DFT results

formula & system & theory & remark & result \\
\hline
lone Ne atom on a substrate-free monolayer of hexagonal BN with one vacant B site & - & RPBE-D3(0) on r²SCAN+rVV10 geometries & r2SCAN+rVV10 missed its lab check on the few such cases measured; partly strain, at r2SCAN+rVV10's lattice constant & energy at the top of the permeation barrier, measured from the gas-phase level 3.12 eV; permeation barrier from the physisorbed state 3.16 eV \\
initially bare Cu(111), after adding 9.1 Cl per nm² & one impact of a neutral 25 eV Ar atom, incident along the normal, aimed at a point 0.1 Å from the middle of the widest gap between the top atoms, on a line that passes 0.09 Å from Cu 0.5 Å below the top and 1.39 Å from Cu 2.5 Å below the top, slab at 0 K, at the moment of the greatest force on the projectile & r²SCAN molecular dynamics & one trajectory, not a mean & force on the incident particle 69.5 eV/Å; distance between the projectile and the nearest Cu atom 1.38 angstrom; projectile depth d below the host's uppermost atom (d < 0 above it) -0.75 angstrom; projectile KE 1.88 eV \\